Calculated properties

formula	case	theory	remark	result
unsupported 6-cation-layer (001) slab cleaved from ferroelectric o-ZrO₂ (Pca21)	polar axis c, with 4 H2O taken up on each face and 1 × (H⁺ taken off on the positive face and H⁺ added on the negative face) per 27 Å² cell	PBEsol on r2SCAN+rVV10 geometries	not checked against measurements	E_surf (mean of both faces, relative to the crystal and free H2O at 0 K) -1.11 J/m^2; excess energy over the bulk monoclinic (P21/c) polymorph and free H₂O molecules at 0 K -255.6 meV per cation; parent bulk phase energy with the monoclinic (P21/c) bulk set to zero 52.3 meV per cation
slab model of the tetragonal HfO₂ (101) surface (P42/nmc, free-standing, 8 cation layers)	indexed on a 3.6 × 3.6 × 5.2 Å cell, bare	r2SCAN on r2SCAN+rVV10 geometries	not checked against measurements	E_surf (mean of both faces) 1.32 J/m^2; relative energy with the bulk monoclinic (P21/c) phase set to zero 377.2 meV per cation; parent bulk phase energy with the monoclinic (P21/c) bulk set to zero 147.5 meV per cation; vacuum-level difference ΔE_vac between the two sides (absolute value) 0.00 eV
a free-standing (100) film of 6 cation layers cut from non-polar orthorhombic (Pbcn) Hf0.5Zr0.5O2	indexed on a 4.9 × 5.7 × 5.2 Å cell, Hf and Zr in alternate planes, at -1.5% biaxial strain, bare	LDA on r2SCAN+rVV10 geometries	not checked against measurements; it may have no barrier to the lower form; only metastable	E_surf (mean of both faces, relative to the equally strained crystal) 2.15 J/m^2; relative energy (unstrained monoclinic P21/c bulk taken as zero) 834.1 meV per cation; vacuum-level difference ΔE_vac between the two sides (absolute value) 0.40 eV